DFT results

compound; symmetry; method; crystallographic density Dx [g/cm3]; mean nearest-neighbor separation [Å]; unit cell dimension a [Å]; length of lattice vector c [Å]; mean bond length between the Cs site and its 9 nearest neighbours [Å]
Cs2AgCoCl6; P-3m1; DFT-PBEsol; 3.855; 2.552; 7.043; 6.470; 3.530